Q: What does r2SCAN+rVV10 give for YSBr [Pmmn, no. 59]?
A: The EFG Vzz (Y) is -1.34 ×10²¹ V/m², the EFG asymmetry parameter η at the Y site is 0.88, the EFG Vzz (S) is 0.76 ×10²¹ V/m², the EFG asymmetry parameter η at the S site is 0.84, the absolute value of the nuclear quadrupole coupling constant of sulfur is 1.28 MHz and the maximum sulfur nuclear quadrupole resonance (NQR) frequency is 0.710 MHz.

Task: estimate the DFT-r2SCAN result for the Y-Co-Al compound Y2CoAl3 [P63/mmc, no. 194].
Answer: EFG Vzz (Y) 3.76 ×10²¹ V/m², EFG asymmetry parameter η at the Y site 0.18, EFG Vzz (Co) 2.71 ×10²¹ V/m², EFG asymmetry parameter η at the Co site 0.93, absolute value of the nuclear quadrupole coupling constant of cobalt 27.6 MHz and maximum cobalt nuclear quadrupole resonance (NQR) frequency 5.36 MHz

Q: What does r2SCAN+rVV10 give for K2AgCl4 (potassium silver chloride) [P4/mmm, no. 123]?
A: The EFG Vzz (K) is -0.077 ×10²¹ V/m², the EFG asymmetry parameter η at the K site is 0.87, the absolute value of the nuclear quadrupole coupling constant of potassium is 0.112 MHz, the maximum potassium nuclear quadrupole resonance (NQR) frequency is 0.063 MHz, the EFG Vzz (Ag) is 6.81 ×10²¹ V/m² and the EFG asymmetry parameter η at the Ag site is 0.00.

Task: estimate the DFT-r2SCAN result for Ca2RuIr3Ge4 [P-4m2].
Answer: EFG Vzz (Ca) 0.33 ×10²¹ V/m², EFG asymmetry parameter η at the Ca site 0.01, absolute value of the nuclear quadrupole coupling constant of calcium 0.323 MHz, maximum calcium nuclear quadrupole resonance (NQR) frequency 0.069 MHz, EFG Vzz (Ru) 6.91 ×10²¹ V/m² and EFG asymmetry parameter η at the Ru site 0.00

Task: estimate the DFT-r2SCAN result for MgGa4S7 [Pmn21].
Answer: EFG Vzz (Mg) -0.45 ×10²¹ V/m², EFG asymmetry parameter η at the Mg site 0.34, absolute value of the nuclear quadrupole coupling constant of magnesium 2.18 MHz and maximum magnesium nuclear quadrupole resonance (NQR) frequency 0.641 MHz

Q: What does DFT-r2SCAN give for TiPd4Cu [C2/m]?
A: The EFG Vzz (Ti) is -1.52 ×10²¹ V/m², the EFG asymmetry parameter η at the Ti site is 0.47, the absolute value of the nuclear quadrupole coupling constant of titanium is 9.08 MHz, the maximum titanium nuclear quadrupole resonance (NQR) frequency is 1.90 MHz, the EFG Vzz (Cu) is 3.98 ×10²¹ V/m² and the EFG asymmetry parameter η at the Cu site is 0.39.

Q: What does DFT-r2SCAN give for the La-Rh-Ga compound LaRhGa5 [P4/mmm, no. 123]?
A: The EFG Vzz (La) is -1.33 ×10²¹ V/m², the EFG asymmetry parameter η at the La site is 0.00, the absolute value of the nuclear quadrupole coupling constant of lanthanum is 6.65 MHz, the maximum lanthanum nuclear quadrupole resonance (NQR) frequency is 1.42 MHz, the EFG Vzz (Rh) is -1.08 ×10²¹ V/m² and the EFG asymmetry parameter η at the Rh site is 0.00.

Q: What does DFT-r2SCAN give for CuSnO(AsO4) [C2/c, no. 15]?
A: The EFG Vzz (As) is 2.86 ×10²¹ V/m², the EFG asymmetry parameter η at the As site is 0.74, the absolute value of the nuclear quadrupole coupling constant of arsenic is 21.5 MHz and the maximum arsenic nuclear quadrupole resonance (NQR) frequency is 11.7 MHz.

Task: estimate the DFT-r2SCAN result for Y8BSe4S3 [R-3m].
Answer: EFG Vzz (B) -0.05 ×10²¹ V/m², EFG asymmetry parameter η at the B site 0.00, absolute value of the nuclear quadrupole coupling constant of boron 0.051 MHz, maximum boron nuclear quadrupole resonance (NQR) frequency 0.025 MHz, EFG Vzz (S) 0.69 ×10²¹ V/m² and EFG asymmetry parameter η at the S site 0.20

Task: estimate the r2SCAN+rVV10 result for CsPbVSe4 (cesium lead vanadium selenide) [P21/m, no. 11].
Answer: EFG Vzz (V) -1.29 ×10²¹ V/m², EFG asymmetry parameter η at the V site 0.46, absolute value of the nuclear quadrupole coupling constant of vanadium 1.62 MHz and maximum vanadium nuclear quadrupole resonance (NQR) frequency 0.339 MHz

Q: What does r2SCAN+rVV10 give for TlZnSnBr5 (thallium zinc tin bromide) [C2/c, no. 15]?
A: The EFG Vzz (Tl) is 13.5 ×10²¹ V/m², the EFG asymmetry parameter η at the Tl site is 0.37, the EFG Vzz (Zn) is -1.37 ×10²¹ V/m², the EFG asymmetry parameter η at the Zn site is 0.33, the absolute value of the nuclear quadrupole coupling constant of zinc is 4.04 MHz and the maximum zinc nuclear quadrupole resonance (NQR) frequency is 1.19 MHz.

Task: estimate the r2SCAN+rVV10 result for RbBi2Br7 (rubidium bismuth bromide) [P-1, no. 2].
Answer: EFG Vzz (Rb) 0.73 ×10²¹ V/m², EFG asymmetry parameter η at the Rb site 0.77, absolute value of the nuclear quadrupole coupling constant of rubidium 2.37 MHz and maximum rubidium nuclear quadrupole resonance (NQR) frequency 1.30 MHz

Q: What does DFT-r2SCAN give for Ca2ScPt4Si3 (calcium scandium platinum silicide) [P-4m2, no. 115]?
A: The EFG Vzz (Ca) is 1.56 ×10²¹ V/m², the EFG asymmetry parameter η at the Ca site is 0.29, the absolute value of the nuclear quadrupole coupling constant of calcium is 1.54 MHz, the maximum calcium nuclear quadrupole resonance (NQR) frequency is 0.327 MHz, the EFG Vzz (Sc) is 2.30 ×10²¹ V/m² and the EFG asymmetry parameter η at the Sc site is 0.00.

Task: estimate the r2SCAN+rVV10 result for Ba3Bi2Sb4 (barium bismuth antimonide) [C2/m, no. 12].
Answer: EFG Vzz (Bi) -84.5 ×10²¹ V/m², EFG asymmetry parameter η at the Bi site 0.21, absolute value of the nuclear quadrupole coupling constant of bismuth 862 MHz and maximum bismuth nuclear quadrupole resonance (NQR) frequency 143 MHz

Task: estimate the r2SCAN+U result for CoMn5(PO4)6 [P1, no. 1].
Answer: EFG Vzz (Co) -17.5 ×10²¹ V/m², EFG asymmetry parameter η at the Co site 0.97, absolute value of the nuclear quadrupole coupling constant of cobalt 177 MHz and maximum cobalt nuclear quadrupole resonance (NQR) frequency 34.1 MHz

Task: estimate the DFT-r2SCAN result for Na4MnPu3S8 [R-3m].
Answer: EFG Vzz (Mn) 0.52 ×10²¹ V/m², EFG asymmetry parameter η at the Mn site 0.00, absolute value of the nuclear quadrupole coupling constant of manganese 4.13 MHz and maximum manganese nuclear quadrupole resonance (NQR) frequency 1.24 MHz